AM05 gives ZnFe7 [R-3m] (close pair) (remark: doubtful: it includes the strain energy of another functional's geometry) a pair interaction energy (negative = attractive) of -0.039 eV. r2SCAN predicts that Cu7Ni5Al4 [P-43m, cubic] has a cell volume per atom of 11.6 A^3/atom. HSE06 gives 1T-HfS2 [P-3m1, trigonal] a calculated electronic band gap of 1.61 eV. In the lab, HfS2 (P-3m1) shows a band gap of 1.9 eV. r2SCAN gives the point defect Zn_Mg in MgSiN2 [R-3m, rhombohedral] (1 out of 7) a substitution energy of 2.39 eV. PBE+D3(BJ) predicts that the (0001) surface of LiIn2 [P-3m1] (14.4 Å film) (remark: doubtful: it includes the strain energy of another functional's geometry) has an E_surf of 0.82 J/m². PBE gives LaMn2Ge2 (101) [I4/mmm, tetragonal] (slab thickness = 7.5 Å) a work function Φ of 4.15 eV. r2SCAN predicts that the point defect As_i^0 in GaAlPAs [Pmm2, orthorhombic] (simulation box of 32 atoms) has a net spin magnetization integrated over the cell of 0.998 Bohr magnetons and a largest on-site spin moment of 0.175 Bohr magnetons. LDA gives ordered Ta0.5Nb0.5Te4 [P422, tetragonal] a formation energy per atom of -0.29 eV/atom. r2SCAN predicts that ZnGeHf2O6 [R3] has a harmonic mean of the directional hole effective masses of 2.060 mₑ. r²SCAN+D3(BJ) gives AlNbO4 (010) [Pbcn, orthorhombic] (slab thickness = 16.9 Å) an electron affinity χ of 3.98 eV. optB88-vdW gives the (001) surface of rock-salt ZrC [Fm-3m] (18.8 Å film) a work function Φ of 4.44 eV. Experiment gives ZrC (Fm-3m) a work function of 3.8 eV. PBE+D3(BJ) gives the point defect Bi_Sn (next to 1 Ge and 3 Si) in ordered Sn0.5Ge0.25Si0.25 [R3m, rhombohedral] (1 out of 14) (remark: doubtful: it includes the strain energy of another functional's geometry) a substitution energy of 0.73 eV. PBE predicts that YScAlInN4 [Pmm2, orthorhombic] (remark: doubtful: it includes the strain energy of another functional's geometry) has a formation energy per atom of -0.98 eV/atom. LDA gives TaMoSSe3 [P3m1] a formation energy per atom of -0.87 eV/atom. PBEsol predicts that ScZnAlO4 (11-20) [R3m, rhombohedral] (slab thickness = 6.4 Å) has an E_surf of 1.20 J/m². PBE gives the point defect O_N (next to 2 Hf, 2 Ti and 2 Zr) in HfZr2TiN2 [Amm2, orthorhombic] (1 out of 8) a mean density of states in a window of roughly ±0.4 eV centred on E_F of 0.511 states/eV per atom. SevenNet-0 (machine-learned potential) gives ordered Hf0.5Zr0.5N [P4/mmm, tetragonal] (remark: without LO-TO splitting) a maximum zone-center phonon frequency (no LO-TO splitting) of 370 cm⁻¹. PBEsol predicts that YVAl6 [I4mm] has an elastic stiffness coefficient c33 of 184.0 GPa, an elastic stiffness coefficient c44 of 78.06 GPa, a Poisson's ratio (Hill) of 0.191, a polycrystalline longitudinal elastic wave velocity v_l of 7.284 km/s, a transverse acoustic velocity v_T in polycrystalline form of 4.503 km/s and an elastic Debye temperature θ_D of 577.6 K. r²SCAN+rVV10 predicts that a neutral Zn vacancy in ZnZr2 [I4/mmm] (27-atom cell, Zn-rich) (remark: doubtful: it includes the strain energy of another functional's geometry) has an E_form of 1.35 eV. EAM (force field) predicts that W2Mo (10-10) [P-3m1, trigonal] (slab thickness = 11.6 Å) has an E_surf of 2.99 J/m². PBEsol predicts that the point defect C_N in a sheet of BN (C doping level: 6.25%) has an electron affinity χ of 5.11 eV. WC predicts that the (110) surface of MoGeSi [I4mm] (11.4 Å film) has a mean density of states in a window of roughly ±0.2 eV centred on E_F of 0.513 states/eV per atom. HSE06@PBE gives ordered Cd0.5Zn0.5Se (11-20) [P3m1, trigonal] (slab thickness = 6.2 Å) an electron affinity χ of 3.63 eV. PBE predicts that the (110) surface of FeCo4 [I4/mmm] (5.3 Å film) (remark: doubtful) has a mean density of states in a window of roughly ±0.2 eV centred on E_F of 1.226 states/eV per atom.